DFT-PBEsol run on Sr2PbS4 (space group P2_1/m, monoclinic) finished: hole effective mass (harmonic mean over directions) = 0.448 m₀
DFT (LDA) run on BeCdGe2P4 (space group I-4, tetragonal) finished: hole effective mass (harmonic mean over directions) = 0.224 m₀, mixing energy relative to CdGeP2 and BeGeP2 in the I-42d structure = 35.89 meV/atom
DFT-PBEsol run on LaAlTa2O8 (space group Cmmm, orthorhombic) finished: hole effective mass (harmonic mean over directions) = 2.796 m₀
TM run on YGaO2Se (space group P4mm, tetragonal) (remark: doubtful: the cell isn't fully relaxed) finished: hole effective mass (harmonic mean over directions) = 0.631 m₀
DFT (LDA) run on LaLuTa2O8 (space group C2, monoclinic) finished: hole effective mass (harmonic mean over directions) = 1.868 m₀
DFT-r2SCAN run on ScGeNO2 (space group Imma, orthorhombic) finished: hole effective mass (harmonic mean over directions) = 0.717 m₀
rVV10 run on NbS2IBr (space group P-1, triclinic) (remark: doubtful) finished: hole effective mass (harmonic mean over directions) = 1.775 m₀
rev-vdW-DF2 run on TeSePtS6 (space group Cm, monoclinic) finished: hole effective mass (harmonic mean over directions) = 0.786 m₀, frequency of the highest optical mode at Γ in the computed cell = 328.2 cm-1
DFT-r2SCAN run on KNaSr2Br6 (space group R3, rhombohedral) (remark: doubtful) finished: hole effective mass (harmonic mean over directions) = 1.368 m₀
DFT-r2SCAN run on GaSb2O4Br (space group P4/mmm, tetragonal) finished: hole effective mass (harmonic mean over directions) = 0.717 m₀, median of the optical transition energies = 6.018 eV
DFT-PBEsol run on Ag3TiF7 (space group R3m, rhombohedral) (remark: doubtful) finished: hole effective mass (harmonic mean over directions) = 3.197 m₀
DFT-r2SCAN run on BeCdHg3S5 (space group R3m, rhombohedral) finished: hole effective mass (harmonic mean over directions) = 0.234 m₀
DFT-PBEsol run on Cd2SnO4 (space group C2/m, monoclinic) finished: hole effective mass (harmonic mean over directions) = 1.351 m₀, total energy with respect to the Pbam structure = 76.80 meV/atom
TASK run on Be2Br3I (space group Cm, monoclinic) (remark: doubtful) finished: hole effective mass (harmonic mean over directions) = 4.629 m₀
DFT-PBEsol run on Ba2TaNbO7 (space group Cm) finished: hole effective mass (harmonic mean over directions) = 2.514 m₀, VRH shear modulus G = 15.53 GPa, Hill-averaged Young's modulus = 42.56 GPa, frequency of the highest optical mode at Γ in the computed cell = 897.1 cm-1, Voigt-Reuss-Hill Poisson ratio ν_VRH = 0.370, longitudinal sound velocity vl (polycrystalline) = 3.889 km s⁻¹
DFT-r2SCAN run on ZnIn2S2Se2 (space group C2, monoclinic) finished: hole effective mass (harmonic mean over directions) = 0.368 m₀
DFT (LDA) run on GaAl2P2Sb (space group I-4m2, tetragonal) finished: hole effective mass (harmonic mean over directions) = 0.214 m₀
DFT-PBEsol run on LaY3Te4F4 (space group P2/m) (remark: doubtful: the gap is so narrow that the bands may be inverted) finished: hole effective mass (harmonic mean over directions) = 0.341 m₀
DFT-PBEsol run on Ga3AlNP3 (space group Pmm2, orthorhombic) finished: hole effective mass (harmonic mean over directions) = 0.265 m₀, VRH shear modulus G = 55.20 GPa, Hill-averaged Young's modulus = 139.8 GPa, Voigt-Reuss-Hill Poisson ratio ν_VRH = 0.266, empirically estimated Vickers hardness = 8.336 GPa
DFT-PBEsol run on RaAs2O6 (space group P-31m, trigonal) finished: hole effective mass (harmonic mean over directions) = 2.125 m₀, VRH shear modulus G = 53.98 GPa, Hill-averaged Young's modulus = 139.5 GPa, elastic modulus C11 = 238.2 GPa, elastic modulus C12 = 91.04 GPa
DFT-r2SCAN run on NaZrAsO5 (space group C2/c, monoclinic) (remark: doubtful) finished: hole effective mass (harmonic mean over directions) = 0.845 m₀
DFT-r2SCAN run on Cs3BS2O (space group Pm, monoclinic) (remark: doubtful) finished: hole effective mass (harmonic mean over directions) = 5.010 m₀
N12 run on Li2MgSiSe3S (space group P1, triclinic) finished: hole effective mass (harmonic mean over directions) = 1.136 m₀
DFT (LDA) run on InGaAs2O8 (space group C2, monoclinic) (remark: doubtful) finished: hole effective mass (harmonic mean over directions) = 4.010 m₀
DFT-r2SCAN run on Cs2H2FBr3 (space group Fmm2, orthorhombic) finished: hole effective mass (harmonic mean over directions) = 1.173 m₀
DFT-PBEsol run on BeZn3SeTe3 (space group Amm2, orthorhombic) finished: hole effective mass (harmonic mean over directions) = 0.226 m₀, VRH shear modulus G = 28.47 GPa, Hill-averaged Young's modulus = 73.03 GPa, Voigt-Reuss-Hill Poisson ratio ν_VRH = 0.283, longitudinal sound velocity vl (polycrystalline) = 4.115 km s⁻¹, vt (polycrystal) = 2.265 km s⁻¹
DFT-r2SCAN run on Sr2BaPbTe4 (space group P2/m, monoclinic) finished: hole effective mass (harmonic mean over directions) = 0.604 m₀
TASK run on Ge2O3 (space group P21/c) finished: hole effective mass (harmonic mean over directions) = 1.831 m₀
r2SCAN+SOC run on Cu3VS3Se (space group R3m, rhombohedral) finished: hole effective mass (harmonic mean over directions) = 0.686 m₀
DFT-PBEsol run on Pb4CdS5 (space group R-3m) finished: hole effective mass (harmonic mean over directions) = 0.223 m₀, VRH shear modulus G = 27.02 GPa, Hill-averaged Young's modulus = 71.09 GPa, elastic modulus C11 = 95.36 GPa, elastic modulus C12 = 47.62 GPa
r2SCAN+D3(BJ) run on InAlO3 (space group C2/m, monoclinic) (remark: doubtful) finished: hole effective mass (harmonic mean over directions) = 2.397 m₀
LDA+SOC run on B12AsP (space group R3m, rhombohedral) (remark: doubtful) finished: hole effective mass (harmonic mean over directions) = 0.755 m₀